Calculated properties

## ZnO, silver-for-zinc substitution (AgZn), charge +1, spin 1, about Cs symmetry, nucleus: Zn with 4 O at 1.95 to 2.02 Å, 3.42 Å from the atom with the most spin, mean of 3 alike
HSE results
⁶⁷Zn quadrupolar coupling constant CQ: 12.0 MHz
asymmetry parameter η: 0.44
∫(ρ↑ − ρ↓) dV over the atom's Voronoi cell: 0.003 electrons
l = 0 projected spin population in the atom's PAW sphere: -0.002 electrons
site-projected net spin of p character (PAW sphere): -0.002 electrons
integrated d spin density inside the atomic PAW sphere: 0.008 electrons